DFT results

hexagonal ScCo2 (P63/mmc), (10-10) face, 4.1-Å-thick slab; r²SCAN; electron work function: 3.09 eV
monoclinic Hg3Zn5S4Se4 (Pm), Hg_Zn^{0} defect (site 2 of 5), 32-atom simulation cell, with respect to the elemental phases; GGA-PBEsol; defect formation energy: 1.18 eV
orthorhombic K2AgVSe4 (Fddd), (100) face, 4.4-Å-thick slab; HISS; magnetic moment per atom: 0.25 μB/atom
rhombohedral BeZn3SeS3 (R3m); DD-RSH-CAM; calculated band gap Eg: 4.06 eV
monoclinic MgLa4Ag2Zn (C2/m); HSE06; DOS near EF (about ±0.4 eV): 0.895 states/eV per atom
PdCu4 (C2/m), Au substituting for Pd, 1 in 6; r²SCAN; unit-cell edge length a: 8.166 angstrom; unit cell dimension b: 3.674 angstrom; c lattice constant: 5.777 angstrom; average distance from the dopant site to its 12 nearest neighbors: 2.623 angstrom; change in average atomic volume: 0.769 %
TaRuSi (Pnma), neutral Ru-on-Ta antisite, 24-atom cell, from the pure elements; optPBE-vdW (remark: doubtful: it includes the strain energy of another functional's geometry); defect formation energy: 0.59 eV
orthorhombic Cu3PS4 (Pmn21); HSE06; calculated maximum gap around the Fermi energy: 2.594 eV; calculated occupied-unoccupied gap: 2.594 eV
tetragonal PrRu2P2 (I4/mmm); BEEF-vdW; magnetic moment per atom: 0.44 μB/atom
monoclinic TaWMoSe6 (Cm), V_Se^{0} defect (site 1 of 6), 27-atom supercell; r2SCAN+rVV10; DOS near EF (about ±0.4 eV): 0.380 states/eV per atom
Zr4V2C3N3 (P3m1); r²SCAN; DOS near EF (about ±0.4 eV): 0.351 states/eV per atom; spin polarization P close to the Fermi level: 23.96 %; largest local spin magnetic moment μ_spin: 1.596 μ_B
hexagonal BaSr (P63/mmc), K_Ba defect, site fraction 1/18; PET-MAD-S 1.6 (machine-learned potential); substitution energy: 0.33 eV
A15 Nb3In, Zr_Nb defect, site fraction 1/24; GGA-PBEsol; substitution energy: -0.20 eV
orthorhombic Rb2CuTaS4 (Fddd), Ta_Cu^{0} defect, 32-atom supercell; r²SCAN; average displacement of first-nearest-neighbor atoms away from the defect site: 0.022 angstrom; displacement d_max of the most displaced host atom: 0.091 angstrom
orthorhombic MgCd3Se2Te2 (Amm2), Bi_Se defect, site fraction 1/8; r²SCAN; unit-cell edge length a: 4.526 angstrom; unit cell dimension b: 9.041 angstrom; c lattice constant: 12.49 angstrom; average distance from the dopant site to its 4 nearest neighbors: 2.867 angstrom; change in average atomic volume: 1.707 %
monoclinic AgCrTiS4 (P2/m), Mg_Ag defect (site 1 of 2), site fraction 1/4; LDA (remark: doubtful: it includes the strain energy of another functional's geometry); substitution energy: -2.31 eV
hexagonal MgNi (P63/mmc), (10-10) face, 8.6-Å-thick slab; r2SCAN+rVV10; electron work function: 3.97 eV
tetragonal Sc4SiSe3 (I4/mmm); GGA-PBEsol; ΔEf: -1.51 eV/atom
Ni2Cu3 (C2/m); HSE06; DOS near EF (about ±0.4 eV): 0.280 states/eV per atom; spin polarization P close to the Fermi level: -21.29 %; largest local spin magnetic moment μ_spin: 0.870 μ_B
A15-type V3Ge, As_Ge defect, site fraction 1/8; PBEsol+DMFT; max. long-lived d moment (PM state): 0.298 μ_B; instantaneous d-shell moment (maximum over sites): 1.885 μ_B
orthorhombic CdHg4S2Se3 (Imm2), (100) face, 6.4-Å-thick slab; HSE06; ionization energy: 5.93 eV
orthorhombic BiGaO3 (Pnma), (100) face, 8.4-Å-thick slab; HSE06; calculated min. direct gap: 3.499 eV
trigonal Al2AsSb (P3m1), (11-20) face, 10.4-Å-thick slab; r2SCAN+D3(BJ)+SOC; EA: 3.81 eV
monoclinic Sc4Ni3In (C2/m); HSEsol+SOC; atomic volume: 16.8 Å³ per atom
Ta2NbW5Ge2Si14 (P4mm), far pair; HSE03; DOS near EF (about ±0.4 eV): 0.201 states/eV per atom
monoclinic Pd2In3 (C2/m); GGA-PBEsol; DOS near EF (about ±0.4 eV): 0.279 states/eV per atom
tetragonal YVSe4 (I41/a); TM; ΔEf: -0.95 eV/atom
hexagonal YCo4Al (P-6m2), Pt_Co defect (6-fold site), site fraction 1/24; MACE-MPA-0 (machine-learned potential); substitution energy: -0.82 eV
cubic TaW2Mo (Fm-3m), (110) face, 9.0-Å-thick slab; r2SCAN+SOC (remark: doubtful); DOS near EF (about ±0.2 eV): 0.641 states/eV per atom
tetragonal Y4Au3Zn (P4/mmm), (110) face, 5.0-Å-thick slab; GGA-PBEsol; DOS near EF (about ±0.2 eV): 1.062 states/eV per atom
orthorhombic Ti3Zn2Ga (Cmmm); MACE-MPA-0 (machine-learned potential); atomic volume: 15.6 Å³ per atom
tetragonal CaZn4Si3 (P4/mmm), As_Si defect (5-fold site), 16.7% As-doped; r²SCAN; unit-cell edge length a: 4.318 angstrom; c lattice constant: 7.631 angstrom; average distance from the dopant site to its 5 nearest neighbors: 2.574 angstrom; change in average atomic volume: 2.098 %